DFT results

With r2SCAN+rVV10, we obtain for a freestanding ZrO$_{2}$ membrane with (111) faces and 6 cation layers, derived from the monoclinic P21/c polymorph (clean surfaces, 2 La substituting for Zr and 1 O vacancy per 49 Å² cell, dopants in the central layers) (remark: not checked against measurements) a mean effective coordination number of La of 7.05, a mean bond length of La of 2.447 Å, a mean Bader charge of La of 2.15 e, a shortest distance from La to La of 3.66 Å, a shortest distance from La to O vacancy of 1.83 Å and a mean change in the bond vectors far from the dopants of 0.12 Å.